DFT results

Q: What does DFT (PBE) give for monoclinic B1 N5 Sc4 in C2/m?
A: The calculated band gap is 0.17 eV.

Task: estimate the PBEsol0 result for Ga4TeSeS2 in P3m1 (-3.6% biaxial strain in the (0001) plane) (remark: doubtful: the step to a band edge, which was taken from another method's bands, may not hold here).
Answer: calculated band gap 1.23 eV

Task: estimate the RPBE result for orthorhombic Al1 Ga2 P3 in Cmc2_1 (ordered Cmc21 structure with 33% unlike-atom pairs).
Answer: calculated band gap 1.67 eV

Task: estimate the DFT (PBE) result for YScTa2O8 in P2.
Answer: calculated band gap 4.19 eV

Q: What does GW (G₀W₀@PBE) give for trigonal Bi1 La1 S3 in P3m1 (at the lattice parameters of LaYS3)?
A: The calculated band gap is 2.06 eV.

Task: estimate the HSE06@PBE result for hexagonal Na1 S1 Se1 Ta1 in P-6m2.
Answer: calculated band gap 0.94 eV

Q: What does r2SCAN meta-GGA give for orthorhombic Al1 O3 Y1 in Imma?
A: The calculated band gap is 4.96 eV.

Task: estimate the HSE06@PBE result for rock-salt BaSe in Fm-3m.
Answer: calculated band gap 2.79 eV
In the lab, it shows a band gap of 3.7 eV.

Task: estimate the HSE06 hybrid DFT result for CdHgSeTe in P3m1 (-1% uniaxial strain along [0001]).
Answer: calculated band gap 0.28 eV

Q: What does HSE06@PBE give for rhombohedral As1 Ga1 in R-3m?
A: The calculated band gap is 0.74 eV.
Experiment gives As1 Ga1 (phase not stated) a band gap of 1.42 eV (298 K, direct, high purity).

Task: estimate the HSE06@PBE result for CdSnO2 in P4mm.
Answer: calculated band gap 1.12 eV

Q: What does DFT (PBE) give for alpha-quartz SiO2 in P3_221?
A: The calculated band gap is 5.85 eV.
In the lab, SiO2 (P3221) shows a band gap of 9.0 eV (quartz, approximate).

Q: What does DFT (PBE) give for Zn3InGaO6 in R3m (+2% uniaxial strain along [0001])?
A: The calculated band gap is 0.87 eV.
Experiment gives Zn3InGaO6 (amorphous) an optical gap of 2.95 eV (298 K, nominal target composition, film Zn content differs, Tauc plot).

Task: estimate the r2SCAN meta-GGA result for orthorhombic Co1 Ge1 Pt1 Si1 in Pmc2_1.
Answer: calculated band gap 0.00 eV

Task: estimate the GLLB-SC result for CuPt-ordered GaAlAs2 in R3m.
Answer: calculated band gap 1.28 eV

Q: What does PBE+D3(BJ) give for zinc-blende AlP (biaxial ε_∥ = +2.4%, (110) plane)?
A: The calculated band gap is 1.41 eV.
When unstrained AlP (cubic, F-43m) is measured, the band gap is 2.42 eV.